Computed values

a-SiO2 with a surface OH coverage of 4.1 per nm², tricarbonyl(2,3-dimethylbutadiene)ruthenium adsorbed on a full inhibitor layer of (dimethylamino)trimethylsilane (bound by SiMe3(NMe2) + H* → SiC3H9* + C2H7N; 2.8 per nm²), less one molecule per cell,, cell footprint 1.45 nm²
functional: r²SCAN+rVV10
remark: one patch of a glass that a learned potential made; the slab has a lower form
shortest distance from the molecule's H to the surface's Si: 2.96 Å
height of the precursor's Ru above the undisturbed layer's top heavy atom: 1.8 Å
net Bader charge of the adsorbed molecule: -0.01 e